crystal	space group	functional	result
Hf15OsO32	P1	HSE06	theoretical band gap including spin-orbit coupling 2.89 eV
GaV5F24	P-1	HSE06	theoretical band gap including spin-orbit coupling 2.06 eV
Sn3Zn14Mg4PbTe2O32	C2	HSE06	theoretical band gap including spin-orbit coupling 3.00 eV; D_calc 6.06 g cm⁻³; energy relative to competing phases 18 meV atom⁻¹
SnBe8Mg3Te12	P1	HSEsol	theoretical band gap including spin-orbit coupling 1.24 eV; D_calc 4.88 g cm⁻³; energy relative to competing phases 88 meV atom⁻¹
Ti8RhGa7O28	P1	HSE06	theoretical band gap including spin-orbit coupling 2.86 eV; energy relative to competing phases 113 meV atom⁻¹
BaB8C2N6	Pnnm	HSE06	theoretical band gap including spin-orbit coupling 2.44 eV
Al3Mg8Cu4TlSe16	P-4m2	r2SCANh	theoretical band gap including spin-orbit coupling 1.67 eV; D_calc 4.26 g cm⁻³; energy relative to competing phases 23 meV atom⁻¹
Ru11TcO47Br	P1	HSE06	theoretical band gap including spin-orbit coupling 2.68 eV